DFT results

Within r2SCAN meta-GGA, a Zn atom (bonded to 3 O and 2 H; to 4 O without the defect; 1.83 Å from the defect) at an O vacancy holding two H (charge 0; as two H on metals; the missing O was bonded to 2 Ga and 1 Zn; nearest metals Zn at 1.8 Å, Ga at 2.0 Å, Ga at 2.2 Å, In at 3.6 Å and Zn at 3.7 Å) in InGaZnO4 (amorphous, quench rate = 270 K/ps) (remark: not checked against measurements; a learned potential made the glass; includes a lasting rearrangement of the glass; with the core hole its sign may differ) is found to have a Zn 1s binding energy shift in the initial-state approximation, relative to the Zn mean in the pristine film of 1.11 eV and a change in the atom's initial-state Zn 1s binding energy on introducing the defect of 0.73 eV.